First-principles data

compound  theory  remark  E_act vs. separately adsorbed reactants [eV]
the reaction Al(CH3)* + H* → Al* + CH4* on Ru(10-15)  optB88-vdW//rev-vdW-DF2  the same calculation in rev-vdW-DF2 missed its lab check  1.40
CH3C* + O* → CH2C* + OH* on Cu(111)  r²SCAN+rVV10//rev-vdW-DF2  the same calculation in rev-vdW-DF2 missed its lab check  0.91
step H2* + O* → OH* + H* on the (321) facet of Mo  optB88-vdW//rev-vdW-DF2  the same calculation in rev-vdW-DF2 missed its lab check  0.94
reaction TiH(N(CH3)2)2Cl* + H* → Ti(N(CH3)2)2Cl* + H2* on Al-terminated Al3Ti(110)  r²SCAN+rVV10//rev-vdW-DF2  the same calculation in rev-vdW-DF2 missed its lab check; the saddle is only one stage's, and another may be higher; DFT didn't follow the whole path  0.82
AlH(CH3)2F + RuF4 → Al(CH3)2F + RuHF4 reaction with all species adsorbed on Al-terminated RuAl(100)  r²SCAN+rVV10//rev-vdW-DF2  the same calculation in rev-vdW-DF2 missed its lab check; the barrier may be too low, as DFT didn't follow the whole path; a much lower path may exist  1.61
Ir(CH2CHCH2)3* + H* → Ir(CH2CHCH2)2* + CH3CHCH2* on the Si-terminated IrSi(011) surface (b < a < c)  optB88-vdW//rev-vdW-DF2  the same calculation in rev-vdW-DF2 missed its lab check; DFT didn't follow the whole path  0.97
reaction TiBr4* + SiCl3* → TiBr3* + SiBrCl3* on Si/Ti-terminated C54-TiSi2(131) (axes a < b < c)  r²SCAN+rVV10//rev-vdW-DF2  the same calculation in rev-vdW-DF2 missed its lab check; close to its periodic image, so may depend on the cell's size; further bonds break past the saddle; the top lies below the separated reactants or products  1.45
CH2CHC(O)CHCC* + O* → CHCHC(O)CHCC* + OH* on Rh(211)  rev-vdW-DF2  this method missed its lab check  1.26